Calculated properties

Ge<sub>5</sub>Si<sub>7</sub> (P2), neutral Li<sub>i</sub>, in the germanium-rich limit, using a cell of 48 atoms / hybrid DFT (HSE06) (remark: doubtful: it includes the strain energy of another functional's geometry) / ΔE<sub>f</sub> 0.45 eV
TlPtAsO6 (P312) / HSE12s / calculated band gap 2.10 eV
Hf<sub>4</sub>S<sub>7</sub>Se (Cm), two-dimensional structure, 1L nanosheet / r2SCAN+D3(BJ) / cleavage energy 0.33 J/m²
Mn-Ni-Ga compound MnNi<sub>3</sub>Ga<sub>2</sub> (P-3m1), (11-20)-oriented surface, 8.1 Å thick / hybrid DFT (HSE06) / calculated band gap 0.00 eV
MgPb2SnTe4 (P2/m), neutral Mg-on-Pb antisite (site 2 of 2), 32-atom cell / hybrid DFT (HSE06) / calculated largest E<sub>g</sub> near the Fermi energy 0.544 eV / calculated HOMO-LUMO gap 0.544 eV
La-Ni-Ga compound La<sub>2</sub>Ni<sub>2</sub>Ga (C2/c), (100)-oriented surface, 13.6 Å thick / hybrid DFT (HSE06) / work function 2.30 eV
As<sub>2</sub>Ga<sub>2</sub>InP (Cm), neutral V<sub>Ga</sub> (next to 2 As and 2 P), 36-atom simulation cell, with respect to the elemental phases / vdW-DF2 (remark: doubtful: it includes the strain energy of another functional's geometry) / ΔE<sub>f</sub> 2.34 eV
HfGe<sub>2</sub> (hafnium germanide) (Cmcm), (110)-oriented surface, 7.3 Å thick / DFT (r2SCAN) / average nearest-neighbor distance 2.615 Å / extent of the slab's atomic coordinates along the surface normal 5.832 Å / separation of the closest pair of atoms 2.556 Å
Fe-Rh compound Fe<sub>5</sub>Rh<sub>3</sub> (Im-3m) / DFT (PBEsol) / formation energy from the elements 0.02 eV atom⁻¹
AuBiOS (Cmme), N<sub>O</sub>, 25% N-doped / DFT-LDA / average DOS within approximately ±0.4 eV of the Fermi level 0.265 states/eV per atom
BSc<sub>6</sub>Se<sub>5</sub> (C2/m), neutral Se<sub>i</sub>, cell size N<sub>atoms</sub> = 36 / DFT (PBEsol) / average DOS within approximately ±0.4 eV of the Fermi level 0.398 states/eV per atom
BeZnSe2 (P-4m2), neutral Zn vacancy, 32-atom cell / BLYP (remark: doubtful: the moment doesn't fit the electron count, so bands are partly filled on this k-mesh) / total spin magnetic moment of the cell 0.960 Bohr magnetons / maximum atom-resolved spin moment 0.113 Bohr magnetons
PtS<sub>3</sub>SeSn (Cm), two-dimensional structure, N = 3 layers / SevenNet-0+D3(BJ) (machine-learned potential) / cleavage energy 0.44 J/m²
In<sub>2</sub>Al<sub>3</sub>As<sub>5</sub> (indium aluminum arsenide) (Cm), (010)-oriented surface, 6.2 Å thick / r2SCAN+rVV10 / E<sub>vac</sub> − E<sub>VBM</sub> 5.45 eV
GeSi11C2 (Cm) / hybrid DFT (HSE06) / average DOS within approximately ±0.4 eV of the Fermi level 0.019 states/eV per atom
HfZr<sub>2</sub>AlN (hafnium zirconium aluminum nitride) (Cmcm) / AM05 (remark: doubtful: it includes the strain energy of another functional's geometry) / energy relative to the composition-weighted average of Hf<sub>3</sub>AlN and Zr<sub>3</sub>AlN in their Cmcm forms 1.332 meV atom⁻¹
CHf<sub>2</sub>N<sub>2</sub>Nb (I4mm) / DFT (r2SCAN) / average DOS within approximately ±0.4 eV of the Fermi level 0.306 states/eV per atom
AuO (I41/a), N substituting for O, 1 in 16 / DFT (PBEsol) / substitution energy 2.32 eV
Yb-Zn-Sn compound YbZnSn (P6<sub>3</sub>mc), (10-10)-oriented surface, 11.9 Å thick / DFT (r2SCAN) / work function 4.52 eV
CdHg<sub>3</sub>Se<sub>2</sub>Te<sub>2</sub> (R3m), (11-20)-oriented surface, 6.7 Å thick / HSE12 (remark: doubtful: it includes the strain energy of another functional's geometry) / γ<sub>surf</sub> 0.19 J/m²
Cr-Pt compound CrPt<sub>5</sub> (Cmmm), (010)-oriented surface, 17.5 Å thick / hybrid DFT (HSE06) / total magnetic moment per atom 0.66 Bohr magnetons per atom
BaTaRhO<sub>6</sub> (barium tantalum rhodium oxide) (P312) / PBEsol+DMFT / highest long-lived on-site d-electron moment in the paramagnetic (PM) phase 1.368 Bohr magnetons / largest instantaneous d-shell magnetic moment 1.865 Bohr magnetons
Hf-Zn compound HfZn<sub>8</sub> (I4/mmm) / DFT (r2SCAN) / unit-cell parameter a 8.290 Å / unit cell dimension c 3.918 Å / mass per unit volume 8.653 g/cm^3 / average nearest-neighbor distance 2.646 Å / separation of the closest pair of atoms 2.601 Å
KPrTe<sub>4</sub> (potassium praseodymium telluride) (P4/nbm), (100)-oriented surface, 10.2 Å thick / GAM / average DOS within approximately ±0.2 eV of the Fermi level 1.488 states/eV per atom / maximum atom-resolved spin moment 2.304 Bohr magnetons